According to r2SCAN, S solute at a Σ17 [001](410) symmetric tilt GB in fcc Cu (on the Cu site under the strongest compression, 1 solute/0.79 nm²) (remark: this method missed its lab check) has an E_seg vs. substitutional solute in bulk Cu (E_seg < 0: segregation favored) of -0.76 eV.